Calculated properties

PBE run on C40 tantalum disilicide, -2.25% biaxial strain parallel to (11-20) finished: density of states within about 0.2 eV of the Fermi level = 0.308 states/eV per atom
r²SCAN run on GeSc2Se2Te2, 2D sheet, both in-plane lattice constants changed by -0.5% finished: density of states within about 0.2 eV of the Fermi level = 0.232 states/eV per atom
PBEsol run on Se (elemental selenium) in C2/m, #12, under 3 GPa (remark: doubtful: the k-mesh, or the interpolation on it, may be too coarse) finished: density of states within about 0.2 eV of the Fermi level = 0.141 states/eV per atom
r2SCAN+rVV10 run on TaAsF in P3m1, #156 finished: density of states within about 0.2 eV of the Fermi level = 0.274 states/eV per atom, mean Fermi velocity = 7.568 10⁵ m/s
PBEsol run on L11 PtCu in R-3m, #166 (remark: doubtful) finished: density of states within about 0.2 eV of the Fermi level = 0.424 states/eV per atom
LDA run on MnMoO4 (manganese(II) molybdate) in Cmmm, #65, +1% biaxial strain parallel to (010) finished: density of states within about 0.2 eV of the Fermi level = 0.518 states/eV per atom, spin polarisation near the Fermi level = -47.34 %, largest spin moment on one atom = 2.161 μB, mean in-plane stress, positive in tension = 6.525 GPa
PBEsol run on Ag2CuSn intermetallic in Pmn21, #31, ε_biax = -1.5% in the (001) plane, all other strains zero finished: density of states within about 0.2 eV of the Fermi level = 0.259 states/eV per atom, energy relative to the unstrained cell = 6.010 meV/atom, mean in-plane stress, positive in tension = -3.979 GPa
PBEsol run on Ru4Ir intermetallic in I4/mmm, #139 finished: density of states within about 0.2 eV of the Fermi level = 1.031 states/eV per atom
LDA run on lead cadmium telluride (PbCdTe2) in R-3m, #166, -1.5% biaxial strain parallel to (0001) finished: density of states within about 0.2 eV of the Fermi level = 0.158 states/eV per atom, mean Fermi velocity = 5.367 10⁵ m/s, energy relative to the unstrained cell = 3.280 meV/atom, mean in-plane stress, positive in tension = -1.135 GPa
AM05 run on tungsten molybdenum nitride (WMoN2) in Imm2, #44, -1.6% biaxial strain parallel to (010) finished: density of states within about 0.2 eV of the Fermi level = 0.440 states/eV per atom
RPBE+D3 run on AgCuAl3 in Cm, +2.4% uniaxial strain along [100], other dimensions held finished: density of states within about 0.2 eV of the Fermi level = 0.332 states/eV per atom
PBE run on ζ′-SnAu5 finished: density of states within about 0.2 eV of the Fermi level = 0.281 states/eV per atom
RPBE run on Mo2Pt2Cu intermetallic in I4mm, #107 finished: density of states within about 0.2 eV of the Fermi level = 0.612 states/eV per atom
r²SCAN run on hafnium aluminum carbide (HfAlC2) in P4/mmm, #123 finished: density of states within about 0.2 eV of the Fermi level = 0.583 states/eV per atom, mean Fermi velocity = 4.447 10⁵ m/s
optB88-vdW run on Al5N3As2 in I-4m2 finished: density of states within about 0.2 eV of the Fermi level = 0.204 states/eV per atom
PBE run on europium tin nitride (EuSnN2) in P3m1, #156 (remark: doubtful: the average over energy may be far from the value at the Fermi level itself, and can even change the other way) finished: density of states within about 0.2 eV of the Fermi level = 1.084 states/eV per atom
PBE run on Co2PI in P-6m2, #187, in the unit cell of Mn2PI finished: density of states within about 0.2 eV of the Fermi level = 1.500 states/eV per atom, mean Fermi velocity = 1.727 10⁵ m/s, largest spin moment on one atom = 1.174 μB
LDA run on Sn2C3Si3 in Cm, #8, uniaxially strained by +2.25% along [001], zero transverse strain finished: density of states within about 0.2 eV of the Fermi level = 0.152 states/eV per atom, energy relative to the unstrained cell = 6.320 meV/atom, uniaxial stress, positive in tension = 5.660 GPa
LDA run on PdTe in R-3m, on the lattice of PtTe finished: density of states within about 0.2 eV of the Fermi level = 0.523 states/eV per atom, mean Fermi velocity = 7.304 10⁵ m/s
PBE+D3(BJ) run on AgSbCl4 in P-1 finished: density of states within about 0.2 eV of the Fermi level = 0.602 states/eV per atom
PBEsol run on Sb2O3 (diantimony trioxide) in P42/mcm, #132 (remark: doubtful) finished: density of states within about 0.2 eV of the Fermi level = 0.115 states/eV per atom
PBEsol run on TaVS5 in I4mm finished: density of states within about 0.2 eV of the Fermi level = 0.572 states/eV per atom
LDA run on SnSeTe in P63mc, #186, under 0.5 GPa finished: density of states within about 0.2 eV of the Fermi level = 0.563 states/eV per atom
PBE run on NiCu2 intermetallic in I4/mmm, #139, in the unit cell of PtCu2 (remark: doubtful) finished: density of states within about 0.2 eV of the Fermi level = 0.664 states/eV per atom